N atom adsorption on the (111) surface of Cu (copper) [Fm3̄m, #225] (fcc-site N* at the step with bonds to 2 Cu(edge) and 1 Cu(terrace), 1 N* per 7.6 Å of close-packed B step (triangular microfacet), unreconstructed vicinal (332), 11.7 Å terraces) was studied in RPBE on rescaled PBEsol geometries (remark: not checked against measurements), where its energy relative to its best terrace site equals -0.24 eV.